{"formula": "L10-ordered AuFe", "xc": "WC", "net magnetization [Bohr magnetons per atom]": 1.5}
{"formula": "TiO2", "sg": "P6222, No. 180", "xc": "evGW0@r²SCAN", "calculated VBM–CBM gap [eV]": 6.5, "experiment": "TiO2 (phase not stated): band gap = 3.2 eV (pure)"}
{"formula": "Cr2FeGaN", "sg": "P4/mmm", "xc": "DFT (LDA)", "DOS within ~0.2 eV of EF [states/eV per atom]": 0.864, "spin polarisation near the Fermi level [%]": -7.10, "shear modulus (VRH average) [GPa]": 138.2, "VRH Young's modulus [GPa]": 355.2, "single-crystal elastic constant C11 [GPa]": 576.3, "single-crystal elastic constant C12 [GPa]": 113.3}
{"formula": "Ru2IrSc", "sg": "P4/mmm, No. 123", "xc": "DFT-r2SCAN", "V/N [Å³ per atom]": 15}
{"formula": "Ba2BiPO6", "sg": "Fm-3m", "xc": "DFT-PBEsol", "V/N [Å³ per atom]": 13}
{"formula": "Ga5ScB2N8", "sg": "P3m1, No. 156", "case": "using the ScAl5B2N8 cell parameters", "xc": "TM", "calculated VBM–CBM gap [eV]": 2.0}
{"formula": "AlIn2N3", "sg": "Cm, No. 8", "xc": "DFT-r2SCAN", "average electron effective mass [m₀]": 0.13}
{"formula": "Co4Cu3", "sg": "R-3m", "xc": "EAM (force field)", "single-crystal elastic constant C44 [GPa]": 49.00, "VRH Poisson's ratio": 0.320, "polycrystalline longitudinal sound velocity [km s⁻¹]": 5.019, "speed of sound (shear waves, polycrystal) [km s⁻¹]": 2.580, "θD from elastic constants [K]": 381.8}
{"formula": "ZnMgS2", "sg": "P3m1, No. 156", "xc": "DFT (LDA)", "ΔHf [eV per atom]": -1.2}
{"formula": "Y4CoNi3Sn2", "sg": "Cm", "case": "-1% biaxial strain in the (010) plane", "xc": "DFT-r2SCAN", "unit-cell edge length a [Å]": 7.635, "lattice parameter b [Å]": 7.637, "c-axis lattice parameter [Å]": 7.109, "crystal density [g/cm³]": 6.886, "average nearest-neighbor distance [Å]": 2.611, "shortest Sn–X distance (X in the first shell) [Å]": 2.718}
{"formula": "Sn2InPd3", "sg": "P6/mmm, No. 191", "case": "P6/mmm configuration, 30% heteroatomic pairs", "xc": "r²SCAN-L", "DOS within ~0.4 eV of EF [states/eV per atom]": 0.461}
{"formula": "CoZrHf2", "sg": "Cmc21, No. 36", "case": "under uniaxial strain of -1.6% in the [100] direction", "xc": "DFT-r2SCAN", "maximum distance from Zr to its first-shell neighbors [Å]": 2.557, "mean transverse strain ε_trans [%]": 0.542}
{"formula": "VHfS2Se2", "sg": "P-3m1, No. 164", "xc": "DFT (LDA)", "remark": "doubtful", "E_MAE (easy axis > 0) [meV per atom]": -0.013}
{"formula": "Co4Pd5PtNi2", "sg": "P1", "case": "P1 order with 35% unlike pairs", "xc": "r²SCAN+rVV10", "net magnetization [Bohr magnetons per atom]": 1.0}
{"formula": "Sn2AgCo9", "sg": "P-3m1, No. 164", "xc": "MACE-MPA-0 (machine-learned potential)", "K0 [GPa]": 173}
{"formula": "MgCd7Te8", "sg": "I-42m", "xc": "r²SCAN0", "calculated VBM–CBM gap [eV]": 2.5}
{"formula": "AlCe", "sg": "Cmcm, No. 63", "xc": "optB88-vdW+SOC", "calculated VBM–CBM gap [eV]": 0.0}
{"formula": "SnGeCSi5", "sg": "P222, No. 16", "case": "under uniaxial strain of -1.5% in the [001] direction", "xc": "DFT-r2SCAN", "maximum distance from Si to its first-shell neighbors [Å]": 2.365, "mean transverse strain ε_trans [%]": 0.437}
{"formula": "AlCo2Si", "sg": "Fm-3m, No. 225", "case": "magnetic ordering: ferromagnetic", "xc": "DFT-HSE06", "DOS within ~0.4 eV of EF [states/eV per atom]": 0.199, "spin polarisation near the Fermi level [%]": 26.21, "shear modulus (VRH average) [GPa]": 113.5, "VRH Young's modulus [GPa]": 289.2, "single-crystal elastic constant C11 [GPa]": 344.3, "single-crystal elastic constant C12 [GPa]": 147.7}
{"formula": "SnSi3O8", "sg": "Immm, No. 71", "case": "under uniaxial strain of -2.25% in the [100] direction", "xc": "DFT-PBEsol", "hole eff. mass (directional harmonic avg.) [m₀]": 1.358, "strain energy per atom [meV per atom]": 7.607, "σ (uniaxial, tension positive) [GPa]": -12.07}
{"formula": "MoW4Ta5", "sg": "P4/mmm, No. 123", "case": "under uniaxial strain of +1.5% in the [110] direction", "xc": "DFT-r2SCAN", "mean transverse strain ε_trans [%]": -0.542}
{"formula": "TaAgI6", "sg": "C2/m, No. 12", "xc": "DFT (LDA)", "remark": "doubtful: it includes the strain energy of another functional's geometry", "ΔHf [eV per atom]": -0.7}
{"formula": "Pb2ZnFeO6", "sg": "R3, No. 146", "case": "under uniaxial strain of +3% in the [0001] direction", "xc": "DFT-r2SCAN", "net magnetization [Bohr magnetons per atom]": 0.2}
{"formula": "YIrF6", "sg": "R-3, No. 148", "xc": "DFT-PBEsol", "calculated smallest direct gap [eV]": 2.144}